First-principles data

compound & space group & case & functional & calculated bandgap energy [eV] \\
\hline
trigonal ReWS$_2$Te$_2$ & P-3m1, trigonal & - & BEEF-vdW & 0.00 \\
CdPd$_{6}$Sb & P4/mmm & - & r2SCAN & 0.00 \\
VHfS4 & I-4 & spins ferromagnetic & WC & 0.00 \\
CaAg6Ga2 & P4/mmm & - & HSEsol+SOC & 0.00 \\
NbS$_{7}$SeW$_{3}$ & P3m1 & -1.5% biaxial strain in the (0001) plane & optB88-vdW & 0.00 \\
Li2HAsS4 & P1 & on the lattice of Li2HPS4 & B3LYP & 3.48 \\
tetragonal SrCo2SiGe & I4mm, no. 107 & - & PBEsol+DMFT & 0.00 \\
Al$_{3}$As$_{4}$Ga$_{4}$P$_{3}$ & Imm2 & - & HSE06 & 2.02 \\
AgRu & Pm$\bar{3}$m & - & r2SCAN-L & 0.00 \\
ZrNi2Cu3 & P6/mmm & - & r2SCAN & 0.00 \\
TiW3Co8 & P-4m2 & - & HSE12 & 0.00 \\
Bi$_{7}$S$_{12}$Sb & Pm & - & HSE06+D3(BJ) & 1.95 \\